Calculated properties

WGeSi (0 1 0) [Cmcm, #63], 12.1 Å film / PW91 (remark: doubtful) / work function 4.22 eV
Mn3Ir (10-10) [P6_3/mmc, #194], 13.3 Å film / DFT-PBEsol (remark: doubtful) / work function 4.94 eV